Simulation summary

| formula | symmetry | case | theory | remark | λ | 300 K electron mean free path [nm] |
|---|---|---|---|---|---|---|
| BaZn | Cmcm | - | r²SCAN | - | 0.783 | 2.930 |
| LaZn | Imma | - | r²SCAN | - | 0.962 | 2.856 |
| GaAl2N2P | P3m1 | -1.5% uniaxial strain along [11-20] | r²SCAN | doubtful | 0.117 | 51.89 |
| Hf2ZrAlC4 | Pmmm | - | r²SCAN | - | 0.468 | 6.235 |
| RhZnSn | F-43m | - | r²SCAN | - | 0.584 | 7.273 |
| Zr4C3O | Cmmm | on the lattice of Ti4C3O | r²SCAN | - | 0.344 | 16.59 |
| TiNbMoN3 | Cm | - | GGA-PBEsol | doubtful | 0.131 | 13.37 |
| Ta3Mo5 | Amm2 | - | r²SCAN | - | 0.273 | 15.30 |